compound & space group & functional & result \\
\hline
BaMgNi$_{3}$O$_{8}$ & R-3m, No. 166 & r²SCAN+U & D$_{calc}$ 4.36 g cm⁻³; signed distance to the hull of all other phases (positive above) 54 meV per atom \\
Hf$_{2}$NbC$_{2}$ & C2/c, No. 15 & r2SCAN meta-GGA & D$_{calc}$ 10.94 g cm⁻³; signed distance to the hull of all other phases (positive above) 79 meV per atom; cohesive energy per atom 7.68 eV atom⁻¹; DOS at E$_{F}$ 0.36 per eV per atom \\
Li$_{7}$AlNb$_{2}$O$_{10}$ & P-1, No. 2 & r2SCAN meta-GGA & D$_{calc}$ 3.89 g cm⁻³; signed distance to the hull of all other phases (positive above) 18 meV per atom; cohesive energy per atom 5.47 eV atom⁻¹ \\
GaTiO$_{3}$F & P4$_{2}$/m, No. 84 & r2SCAN meta-GGA & D$_{calc}$ 4.91 g cm⁻³; signed distance to the hull of all other phases (positive above) 19 meV per atom; cohesive energy per atom 5.69 eV atom⁻¹ \\
YCo4Si & Cmmm & r2SCAN meta-GGA & D$_{calc}$ 7.00 g cm⁻³; signed distance to the hull of all other phases (positive above) 83 meV per atom; cohesive energy per atom 4.90 eV atom⁻¹; DOS at E$_{F}$ 0.65 per eV per atom \\
BaLa$_{3}$SbTe$_{3}$ & P6$_{3}$mc, No. 186 & r²SCAN+rVV10 & D$_{calc}$ 6.06 g cm⁻³; signed distance to the hull of all other phases (positive above) 44 meV per atom; cohesive energy per atom 4.96 eV atom⁻¹; DOS at E$_{F}$ 0.47 per eV per atom \\
ZnGa$_{2}$P$_{2}$S & Pmn2$_{1}$, No. 31 & r2SCAN meta-GGA & D$_{calc}$ 4.12 g cm⁻³; signed distance to the hull of all other phases (positive above) 19 meV per atom; cohesive energy per atom 3.47 eV atom⁻¹ \\
Sr2PtO3 & Imm2 & r²SCAN+rVV10 & D$_{calc}$ 7.64 g cm⁻³; signed distance to the hull of all other phases (positive above) 70 meV per atom; cohesive energy per atom 5.36 eV atom⁻¹ \\
KSc$_{2}$OTe$_{2}$ & P4/mmm, No. 123 & r2SCAN meta-GGA & D$_{calc}$ 4.31 g cm⁻³; signed distance to the hull of all other phases (positive above) 42 meV per atom; cohesive energy per atom 4.74 eV atom⁻¹; DOS at E$_{F}$ 0.41 per eV per atom \\
Ca$_{9}$Pd$_{6}$H$_{2}$ & R-3, No. 148 & r2SCAN meta-GGA & D$_{calc}$ 4.32 g cm⁻³; cohesive energy per atom 3.44 eV atom⁻¹; DOS at E$_{F}$ 0.408 per eV per atom \\
BaAcSiO$_{3}$N & Pnma, No. 62 & SCAN & D$_{calc}$ 7.17 g cm⁻³ \\
LaNb$_{3}$O$_{9}$ & C2/m, No. 12 & DFT (PBEsol) & D$_{calc}$ 5.99 g cm⁻³; signed distance to the hull of all other phases (positive above) 1 meV per atom \\
Ti$_{5}$NbC$_{6}$ & C2/m, No. 12 & r2SCAN meta-GGA & D$_{calc}$ 5.42 g cm⁻³; signed distance to the hull of all other phases (positive above) -3 meV per atom; cohesive energy per atom 7.24 eV atom⁻¹; DOS at E$_{F}$ 0.19 per eV per atom \\
CdIn$_{2}$SnN$_{4}$ & Pc, No. 7 & r²SCAN+rVV10 & D$_{calc}$ 6.94 g cm⁻³; signed distance to the hull of all other phases (positive above) 43 meV per atom; cohesive energy per atom 3.69 eV atom⁻¹ \\
Ga$_{2}$Cr$_{5}$S$_{8}$ & C2/m, No. 12 & r2SCAN meta-GGA & D$_{calc}$ 3.83 g cm⁻³; signed distance to the hull of all other phases (positive above) 85 meV per atom; cohesive energy per atom 3.97 eV atom⁻¹; DOS at E$_{F}$ 0.26 per eV per atom \\
Zr$_{5}$TiMo$_{12}$O$_{47}$Se & P1, No. 1 & r²SCAN+rVV10 & D$_{calc}$ 4.04 g cm⁻³; signed distance to the hull of all other phases (positive above) 50 meV per atom; cohesive energy per atom 6.16 eV atom⁻¹ \\